{"compound": "lead tin oxide (Pb3Sn2O7)", "space_group": "Cmcm, orthorhombic", "method": "MACE-MPA-0 (machine-learned potential)", "highest zone-centre vibration of the computed cell [cm⁻¹]": 671.8}
{"compound": "iron nickel oxide (FeNiO2)", "space_group": "Imma, orthorhombic", "method": "PET-OMat-S (machine-learned potential)", "highest zone-centre vibration of the computed cell [cm⁻¹]": 501.8, "energy relative to the R-3m order [meV/atom]": 8.810}
{"compound": "titanium orthosilicate", "space_group": "F-43m, cubic", "method": "MACE-MPA-0 (machine-learned potential)", "highest zone-centre vibration of the computed cell [cm⁻¹]": 1088}
{"compound": "SnSi3O8", "space_group": "Immm", "method": "rigid-ion Morse (force field)", "highest zone-centre vibration of the computed cell [cm⁻¹]": 1022, "energy relative to the Cmmm order [meV/atom]": -2.950}
{"compound": "SnGe2SiO8", "space_group": "Pmm2, orthorhombic", "method": "rigid-ion Morse (force field)", "highest zone-centre vibration of the computed cell [cm⁻¹]": 1000, "energy relative to the Imm2 order [meV/atom]": 2.727}
{"compound": "Fe-Pd-Zn compound Fe2PdZn", "space_group": "P4/mmm, tetragonal", "method": "SevenNet-0 (machine-learned potential)", "remark": "not the ground state", "highest zone-centre vibration of the computed cell [cm⁻¹]": 210.1}
{"compound": "rhombohedral ferric fluoride", "space_group": "R-3c, rhombohedral", "system": "(0001) in-plane biaxial strain of -1.5%", "method": "PBE", "highest zone-centre vibration of the computed cell [cm⁻¹]": 561.5, "largest spin moment on one atom [μB]": 3.816, "energy relative to the unstrained cell [meV/atom]": 0.531, "mean in-plane stress, positive in tension [GPa]": -0.393, "observed": "unstrained FeF3 (rhombohedral, R-3c): ordered moment = 4.45 μB (for Fe, neutron diffraction)"}
{"compound": "Pb4SSe3", "space_group": "I4/mmm, tetragonal", "method": "GFN1-xTB (tight binding)", "highest zone-centre vibration of the computed cell [cm⁻¹]": 240.9, "energy relative to the P4/mmm order [meV/atom]": 1.274}
{"compound": "V6PN2", "space_group": "P-31m, trigonal", "system": "P-31m ordering, 33% unlike pairs", "method": "PET-OMat-S (machine-learned potential)", "highest zone-centre vibration of the computed cell [cm⁻¹]": 628.5, "energy relative to the P312 order [meV/atom]": -5.218}
{"compound": "magnesium manganese telluride (MgMnTe2)", "space_group": "P-4m2, tetragonal", "system": "uniaxial strain ∥ [001]: -1.2%", "method": "PBE", "highest zone-centre vibration of the computed cell [cm⁻¹]": 249.5, "largest spin moment on one atom [μB]": 4.163, "energy relative to the unstrained cell [meV/atom]": 0.305, "uniaxial stress, positive in tension [GPa]": -0.243}
{"compound": "lithium scandium chromium oxide (LiScCr2O4)", "space_group": "Pmmm, orthorhombic", "method": "PET-OMat-S (machine-learned potential)", "highest zone-centre vibration of the computed cell [cm⁻¹]": 700.0}
{"compound": "tetragonal CaTiO3", "space_group": "I4/mcm", "method": "PBE", "highest zone-centre vibration of the computed cell [cm⁻¹]": 800.9}
{"compound": "magnesium monoxide", "method": "CHGNet 0.3.0 (machine-learned potential)", "highest zone-centre vibration of the computed cell [cm⁻¹]": 528.8}
{"compound": "LiSbSe2", "space_group": "Cm, monoclinic", "method": "PET-MAD-S 1.6 (machine-learned potential)", "highest zone-centre vibration of the computed cell [cm⁻¹]": 241.8}
{"compound": "Mn-Fe-Al compound MnFe2Al", "space_group": "I4/mmm, tetragonal", "system": "(100) in-plane biaxial strain of +1.5%", "method": "r²SCAN", "remark": "doubtful", "highest zone-centre vibration of the computed cell [cm⁻¹]": 382.7, "mean in-plane stress, positive in tension [GPa]": -6.765}
{"compound": "ZnAg2SiSe4", "space_group": "C2, monoclinic", "system": "C2 ordering", "method": "MACE-MPA-0+D3(BJ) (machine-learned potential)", "highest zone-centre vibration of the computed cell [cm⁻¹]": 433.0, "energy relative to the I-4 order [meV/atom]": 100.3}
{"compound": "hafnium zirconium oxide (HfZr3O8)", "space_group": "C2/c, monoclinic", "method": "MACE-MPA-0 (machine-learned potential)", "highest zone-centre vibration of the computed cell [cm⁻¹]": 683.5, "energy relative to the Amm2 order [meV/atom]": -0.329}
{"compound": "Pb2TeSe", "space_group": "Pmc2_1, orthorhombic", "method": "vdW-DF-C09", "highest zone-centre vibration of the computed cell [cm⁻¹]": 129.2}
{"compound": "SnGeSi2O8", "space_group": "P321, trigonal", "system": "P321 ordering, 100% unlike pairs", "method": "MACE-MPA-0 (machine-learned potential)", "highest zone-centre vibration of the computed cell [cm⁻¹]": 1155, "energy relative to the P3 order [meV/atom]": 0.592}
{"compound": "palladium", "method": "r²SCAN", "highest zone-centre vibration of the computed cell [cm⁻¹]": 215.8}
{"compound": "TeMoO6", "space_group": "P4/n, tetragonal", "system": "same cell size and shape as WMoO6", "method": "PBE", "highest zone-centre vibration of the computed cell [cm⁻¹]": 916.3}
{"compound": "Li2TaNbO6", "space_group": "C2/m", "method": "MACE-MPA-0 (machine-learned potential)", "highest zone-centre vibration of the computed cell [cm⁻¹]": 743.9, "energy relative to the C2 order [meV/atom]": 0.336}
{"compound": "CsKWF6", "space_group": "P42/mmc", "method": "PET-MAD-S 1.6 (machine-learned potential)", "highest zone-centre vibration of the computed cell [cm⁻¹]": 628.4, "energy relative to the F-43m order [meV/atom]": -10.87}
{"compound": "ZrSiC2", "space_group": "P3m1, trigonal", "system": "P3m1 ordering, 38% unlike pairs", "method": "MACE-MPA-0 (machine-learned potential)", "highest zone-centre vibration of the computed cell [cm⁻¹]": 713.6, "energy relative to the P63mc order [meV/atom]": -107.3}